{"compound": "Co₅Ni₆Al", "space_group": "Pmmm, No. 47", "method": "r2SCAN", "density ρ [g cm⁻³]": 8.66, "energy relative to competing phases [meV per atom]": 23, "crystal binding energy relative to isolated atoms [eV/atom]": 4.73, "density of states at the Fermi energy [per eV per atom]": 0.72}
{"compound": "Hf2GeO2", "space_group": "R-3m", "method": "r2SCAN", "density ρ [g cm⁻³]": 10.53, "energy relative to competing phases [meV per atom]": 174, "crystal binding energy relative to isolated atoms [eV/atom]": 6.84, "density of states at the Fermi energy [per eV per atom]": 0.11}
{"compound": "OsCu2Zn3", "space_group": "Cmmm", "system": "(100) surface", "method": "r2SCAN", "E_vac − E_F [eV]": 4.11}
{"compound": "CsScGeI6", "space_group": "F-43m", "method": "derived from G0W0@HSE06", "E_g(G0W0) − E_g(HSE06) [eV]": 0.73}